Computed values

With HSE06 ΔSCF on r²SCAN geometries, we obtain for an O atom (of a hydroxyl; neighbours Zn at 1.98 Å (which has 4 O), Zn at 2.03 Å (4 O), In at 2.31 Å (4 O); H at 1.000 Å; 1.0 Å from the defect) at interstitial H (charge -1; as a hydroxyl; nearest metals Zn at 2.5 Å, Ga at 2.6 Å, Zn at 2.6 Å, Ga at 2.8 Å and In at 2.8 Å) in amorphous InGaZnO<sub>4</sub> quenched at 270 K/ps (remark: a learned potential made the glass; it may ionize in a larger cell; metals trap two of the electrons, and in HSE06 such forms are almost never as stable as charge +1; without the cell's charged background, about 0.2 eV higher per unit of positive charge) an O 1s core-level binding energy shift relative to the O average in the defect-free film of 0.71 eV.
With rev-vdW-DF2, we obtain for BHOC(CH3)(CHC(CH3)(O)) adsorbed on Ir(111) (remark: this method missed its lab check; some starts fell apart, so it may be short-lived) a formation energy (gas-phase reference states: BH<sub>3</sub>, H<sub>2</sub>O, CH<sub>4</sub>, H<sub>2</sub>) of 1.93 eV.
Calculations on CH<sub>3</sub>N(CH)CH* dissociation into CH<sub>3</sub>NCH* and CH* on the Al/Rh-terminated RhAl(110) surface with rev-vdW-DF2 (remark: not checked against measurements) yield a reaction energy with each species adsorbed separately of -0.17 eV.
With r²SCAN+rVV10, we obtain for the etch step Cl2(g) → Cl (on a further Si) + Cl (on the site's own Si and its neighbour Si), with the surface's Si-Si parted (the first reaction of Cl2 near the Si-H end group's bond of (*Si)2(*SiH)SiH) on Si(100)-(2×1), with one H on each dimer atom (1.18 nm² cell) (remark: not checked against measurements) an E<sub>ads</sub> of the reactant prior to reaction (more negative = stronger binding) of -0.26 eV and a reaction energy relative to the separated reactants of -1.63 eV.
With HSE06 on r²SCAN+rVV10 geometries, we obtain for co-substituted orthorhombic HfO<sub>2</sub> (space group Pbcn, No. 60) with cation-site occupancies of 3.12% Y and 3.12% Gd and 1.56% of the O sublattice unoccupied to balance the charge (stress-free, one quasi-random Hf30YGdO63 cell) (remark: not checked against measurements; 4f levels left out) an offset of the highest occupied level from that of the polar Pca2_1 phase, aligned at the anions of -0.28 eV and a lowest unoccupied level relative to that of the polar Pca21 phase, aligned at the anions of -0.23 eV.
Calculations on the B<sub>i</sub> defect in tetragonal perovskite BaTiO<sub>3</sub> (in the growth that favours it most, with chemical potentials relative to the elements of -0.6 eV for B) with r²SCAN with HSE06 band edges (remark: the perfect host is probably unstable at 0 K; a lower state may be missing; not checked against measurements) yield a defect formation energy of the +3 charge state for E<sub>F</sub> at the valence band edge of -6.67 eV and a defect formation energy at mid-gap of -1.71 eV.
Calculations on the intrinsic stacking fault on the (111) plane of an fcc Al<sub>0.833</sub>Ag<sub>0.167</sub> random solid solution (without segregation) with r2SCAN meta-GGA (remark: rough) yield an expansion normal to the fault plane of 0.03 Å.
With HSE06 hybrid DFT, we obtain for an O vacancy near the interface of HfO<sub>2</sub>/SiO<sub>2</sub> on Si(001) (2.6 Å into the amorphous SiO2 from interface 4, the lower (001) face of Si against SiO2, at a site bonded to 2 Si) (remark: one site in one model; one charge is only metastable; includes a wider rearrangement of the stack; not converged with the cell's size; this method missed its lab check; includes rebonding) a configuration coordinate displacement ΔQ for the +1/0 transition of 17.2 amu^½ Å.